At the r2SCAN on HSE06 geometries level, a nitrogen–gallium divacancy (Vac_N–Vac_Ga) in GaN (charge +2, spin 1, about Cs symmetry, nucleus: Ga with 4 N at 1.89 to 1.98 Å, 3.29 Å from the atom with the most spin, mean of 2 alike) (remark: the isotropic part lacks core polarization; in a test radical the isotropic part was over 25% off the all-electron value) shows a ⁶⁹Ga isotropic hyperfine coupling of -17.1 MHz and an anisotropic part (A∥ − a_iso)/2 of the ⁶⁹Ga hyperfine interaction of 0.39 MHz.